L10 PtZn was studied in PBE, where its D(E) averaged from about 0.2 eV below to about 0.2 eV above E_F equals 0.228 states/eV per atom and its ⟨v_F⟩ equals 11.00 10⁵ m/s. D023 Pd3Tl was studied in r²SCAN+SOC (remark: doubtful), where its D(E) averaged from about 0.2 eV below to about 0.2 eV above E_F equals 0.272 states/eV per atom. HfTiSi4 [F222] was studied in r2SCAN, where its D(E) averaged from about 0.2 eV below to about 0.2 eV above E_F equals 0.328 states/eV per atom. CoNiGeSi [No. 31] (-3.6% equibiaxial strain in (001)) was studied in PBE, where its D(E) averaged from about 0.2 eV below to about 0.2 eV above E_F equals 0.408 states/eV per atom, its ΔE vs. the undeformed cell equals 30.05 meV per atom and its mean in-plane stress (negative in compression) equals -10.73 GPa. ZrPt2NiGe4 [No. 6] (+2% uniaxial deformation along [010], cell otherwise fixed) was studied in PBEsol, where its D(E) averaged from about 0.2 eV below to about 0.2 eV above E_F equals 0.514 states/eV per atom, its ΔE vs. the undeformed cell equals 3.417 meV per atom and its applied uniaxial stress (σ > 0 for tension) equals 3.408 GPa. Within vdW-DF2, Ti4VN5 [Immm] is found to have a D(E) averaged from about 0.2 eV below to about 0.2 eV above E_F of 0.609 states/eV per atom. Pb2Si3C3Sn2 [No. 156] was studied in LDA, where its D(E) averaged from about 0.2 eV below to about 0.2 eV above E_F equals 0.327 states/eV per atom. Within rSCAN, CoPd [No. 166] is found to have a D(E) averaged from about 0.2 eV below to about 0.2 eV above E_F of 1.015 states/eV per atom, a ⟨v_F⟩ of 3.905 10⁵ m/s, a spin polarisation near the Fermi level of -74.11 % and a maximum spin magnetic moment on a single atom of 2.113 μ_B. When CoPd (phase not stated) is measured, the ordered moment is 2 μB (for Co, neutron diffraction). Within PBE, TiVCN [R3m] is found to have a D(E) averaged from about 0.2 eV below to about 0.2 eV above E_F of 0.432 states/eV per atom and a ⟨v_F⟩ of 4.223 10⁵ m/s. Within AM05, θ-TaN is found to have a D(E) averaged from about 0.2 eV below to about 0.2 eV above E_F of 0.035 states/eV per atom. Cr2In [No. 139] ([100], [001] shear strain component = +1.8%) was studied in PBEsol, where its D(E) averaged from about 0.2 eV below to about 0.2 eV above E_F equals 0.908 states/eV per atom, its ⟨v_F⟩ equals 2.819 10⁵ m/s, its ΔE vs. the undeformed cell equals 1.387 meV per atom and its τ equals 1.750 GPa. RbScRu2O6 [No. 123] was studied in PBE, where its D(E) averaged from about 0.2 eV below to about 0.2 eV above E_F equals 0.571 states/eV per atom. Within PBEsol, CuPt-ordered InAs0.5Sb0.5 (+1.5% biaxial (10-10) strain at constant perpendicular cell length) (remark: doubtful) is found to have a D(E) averaged from about 0.2 eV below to about 0.2 eV above E_F of 0.040 states/eV per atom. A sheet of NbWS2Se2 (+0.75% biaxial strain in its plane) was studied in RPBE, where its D(E) averaged from about 0.2 eV below to about 0.2 eV above E_F equals 0.500 states/eV per atom. Mn4FeNiB4 [No. 12] (keeping the W4FeNiB4 lattice) was studied in revPBE, where its D(E) averaged from about 0.2 eV below to about 0.2 eV above E_F equals 0.590 states/eV per atom, its spin polarisation near the Fermi level equals -15.70 % and its maximum spin magnetic moment on a single atom equals 2.909 μ_B. ordered Ba0.5Sr0.5Ga4 [No. 12] was studied in PBE, where its D(E) averaged from about 0.2 eV below to about 0.2 eV above E_F equals 0.255 states/eV per atom.